PBEsol with spin–orbit coupling gives Ta2Co (space group I4/mcm) a plasma energy ħω_p along a of 3.4 eV and a plasma frequency ωp along c of 3.3 eV.
r2SCAN meta-GGA predicts that orthorhombic Ge₃HoNi (space group Cmmm, #65) has a plasma energy ħω_p along a of 5.0 eV, a plasma energy ħω_p in the b direction of 2.5 eV and a plasma frequency ωp along c of 4.7 eV.
r2SCAN meta-GGA gives tetragonal PSn a plasma energy ħω_p along a of 8.8 eV and a plasma frequency ωp along c of 2.9 eV.
PBEsol with spin–orbit coupling predicts that tetragonal BiMgZr (space group P4/nmm, #129) has a plasma energy ħω_p along a of 3.4 eV and a plasma frequency ωp along c of 0.66 eV.
PBEsol with spin–orbit coupling gives hexagonal LaPbPd (space group P-62m, #189) an ωp of 2.2 eV, an rms Fermi velocity √⟨v_F²⟩ of 0.37 ×10⁶ m/s, a density of states at the Fermi level for both spins of 0.31 per eV per atom, a λ of 0.19, a λtr of 0.20 and a median phonon energy weighted by α_tr²F(ω)/ω of 9.4 meV.
r2SCAN meta-GGA predicts that WCoP2 (space group P63/mmc) has an ωp of 4.5 eV, an rms Fermi velocity √⟨v_F²⟩ of 0.46 ×10⁶ m/s, a density of states at the Fermi level for both spins of 0.48 per eV per atom, a λ of 0.45, a λtr of 0.50 and a median phonon energy weighted by α_tr²F(ω)/ω of 19 meV.
r2SCAN meta-GGA gives Sc3NiZn2 (space group P4/mmm) a plasma energy ħω_p along a of 5.0 eV and a plasma frequency ωp along c of 4.5 eV.
r2SCAN meta-GGA gives tetragonal Sb₂Ti (space group I4/mcm, #140) an ωp of 1.6 eV, an rms Fermi velocity √⟨v_F²⟩ of 0.38 ×10⁶ m/s, a density of states at the Fermi level for both spins of 0.15 per eV per atom, a λ of 0.10, a λtr of 0.10 and a median phonon energy weighted by α_tr²F(ω)/ω of 14 meV.
r2SCAN meta-GGA predicts that hexagonal ErGaZn (space group P6₃mc, #186) has a plasma energy ħω_p along a of 3.0 eV and a plasma frequency ωp along c of 1.6 eV.
PBEsol with spin–orbit coupling predicts that LaPdHg (space group P-62m) has a plasma energy ħω_p along a of 2.7 eV and a plasma frequency ωp along c of 4.1 eV.
r2SCAN meta-GGA predicts that monoclinic CaGa₄ (space group C2/m, #12) has an ωp of 3.3 eV, an rms Fermi velocity √⟨v_F²⟩ of 0.74 ×10⁶ m/s, a density of states at the Fermi level for both spins of 0.15 per eV per atom, a λ of 0.37, a λtr of 0.35 and a median phonon energy weighted by α_tr²F(ω)/ω of 9.5 meV.
r2SCAN meta-GGA gives orthorhombic HoTe₃ (space group Cmcm, #63) an ωp of 5.9 eV, an rms Fermi velocity √⟨v_F²⟩ of 1.47 ×10⁶ m/s, a density of states at the Fermi level for both spins of 0.19 per eV per atom, a λ of 0.61, a λtr of 0.95 and a median phonon energy weighted by α_tr²F(ω)/ω of 9.8 meV.
PBEsol with spin–orbit coupling predicts that hexagonal CaGaSn (space group P6₃/mmc, #194) has a plasma energy ħω_p along a of 2.1 eV and a plasma frequency ωp along c of 1.9 eV.
PBEsol with spin–orbit coupling gives orthorhombic AuCaSn (space group Imm2, #44) an ωp of 3.4 eV, an rms Fermi velocity √⟨v_F²⟩ of 0.59 ×10⁶ m/s, an ω_log of 9.5 meV, a coupling-weighted RMS phonon energy of 13 meV, a λ⟨ω²⟩ of 43 meV² and a median phonon energy weighted by α²F(ω)/ω of 8.3 meV.
PBEsol with spin–orbit coupling gives tetragonal AsSiTa (space group P4/nmm, #129) a plasma energy ħω_p along a of 2.0 eV and a plasma frequency ωp along c of 2.4 eV.
DFT (PBEsol) gives orthorhombic Ge₄Sc₅ (space group Pnma, #62) a plasma energy ħω_p along a of 1.8 eV, a plasma energy ħω_p in the b direction of 1.2 eV and a plasma frequency ωp along c of 2.1 eV.
PBEsol with spin–orbit coupling predicts that HfSb (space group P213) has an ωp of 3.9 eV, an rms Fermi velocity √⟨v_F²⟩ of 0.55 ×10⁶ m/s, a density of states at the Fermi level for both spins of 0.41 per eV per atom, a λ of 0.26, a λtr of 0.27 and a median phonon energy weighted by α_tr²F(ω)/ω of 14 meV.
r2SCAN meta-GGA gives orthorhombic AlCu (space group Pnma, #62) an ωp of 7.0 eV, an rms Fermi velocity √⟨v_F²⟩ of 1.09 ×10⁶ m/s, a density of states at the Fermi level for both spins of 0.21 per eV per atom, a λ of 0.27, a λtr of 0.27 and a median phonon energy weighted by α_tr²F(ω)/ω of 15 meV.
r2SCAN meta-GGA gives Pt2CuIn (space group P4/mmm) a plasma energy ħω_p along a of 4.6 eV and a plasma frequency ωp along c of 6.2 eV.
r2SCAN meta-GGA predicts that La6Mg23C (space group Fm-3m) has an ωp of 1.8 eV, an rms Fermi velocity √⟨v_F²⟩ of 0.18 ×10⁶ m/s, a density of states at the Fermi level for both spins of 0.91 per eV per atom, a λ of 0.56, a λtr of 0.55 and a median phonon energy weighted by α_tr²F(ω)/ω of 13 meV.
r2SCAN meta-GGA gives trigonal CV₂ (space group P-3m1, #164) an ωp of 2.7 eV, an rms Fermi velocity √⟨v_F²⟩ of 0.31 ×10⁶ m/s, an ω_log of 26 meV, a coupling-weighted RMS phonon energy of 38 meV, a λ⟨ω²⟩ of 250 meV² and a median phonon energy weighted by α²F(ω)/ω of 29 meV.
r2SCAN meta-GGA predicts that cubic Ir₂P (space group Fm-3m, #225) has an ωp of 7.9 eV, an rms Fermi velocity √⟨v_F²⟩ of 1.17 ×10⁶ m/s, a density of states at the Fermi level for both spins of 0.25 per eV per atom, a λ of 0.25, a λtr of 0.22 and a median phonon energy weighted by α_tr²F(ω)/ω of 16 meV.
r2SCAN meta-GGA predicts that orthorhombic NbNiP₂ (space group Pnma, #62) has a plasma energy ħω_p along a of 3.0 eV, a plasma energy ħω_p in the b direction of 2.7 eV and a plasma frequency ωp along c of 2.4 eV.
DFT (PBEsol) gives α″-Fe₈N a spin-resolved plasma frequency (majority channel) of 2.7 eV, a majority-spin density of states at the Fermi level of 0.29 per eV per atom, an EPC constant λ (majority spin) of 0.30, a transport EPC parameter in the majority spin channel of 0.29, an ωp for minority-spin electrons of 2.3 eV and a minority-spin DOS at EF of 0.36 per eV per atom.